First-principles data

crystal, case, method, remark, "ΔE_B(Zn 1s, initial state) with respect to the pristine-film Zn average [eV]", defect-induced initial-state shift in the Zn 1s binding energy of the same atom [eV]
amorphous InGaZnO4 quenched at 270 K/ps, "Zn atom (bonded to 3 O and 2 H; to 4 O without the defect; 1.83 Å from the defect) at an O vacancy holding two H (charge 0; as two H on metals; the missing O was bonded to 2 Ga and 1 Zn; nearest metals Zn at 1.8 Å, Ga at 2.0 Å, Ga at 2.2 Å, In at 3.6 Å and Zn at 3.7 Å)", DFT-r2SCAN, not checked against measurements; a learned potential made the glass; includes a lasting rearrangement of the glass; with the core hole its sign may differ, 1.11, 0.73